Calculated properties

HSE06 gives PbMg₄S₃Se₂ (space group C2/m) a calculated band-gap energy of 2.52 eV.